Computed values

The etch step (*O)Si(OH)3 + HCOOH(g) → *OH + Si(OCHO)(OH)3(g) (HCOOH breaking the last Si-O back bond; once the site has reacted with 1 H2O) on silanol-terminated alpha-quartz SiO₂ (0001) surface, 9.7 OH nm⁻², all geminal (lateral cell area of 1.44 nm²) was studied in ωB97M-V//r²SCAN+rVV10 with a CCSD(T) cluster correction (remark: r2SCAN+rVV10 missed its lab check on barriers), where its reaction barrier with respect to the adsorbed reactant equals 2.14 eV, its relative energy of the transition state, with the separated reactants as zero equals 1.45 eV and its energy barrier of the back reaction from the adsorbed products equals 1.61 eV.
Within HSE06-D3(BJ)//r²SCAN+rVV10, the reaction Si2H6 → SiH2(SiH3)* + H* (opening one of the surface's Si-Si bonds) on H-terminated Si(100)-(2×1), one H per surface dimer atom (lateral cell area: 1.18 nm²) (remark: r2SCAN+rVV10 missed its lab check on barriers) is found to have an energy barrier with respect to the adsorbed state of 2.26 eV and a transition-state level, with the zero of energy at the separated reactants of 1.73 eV.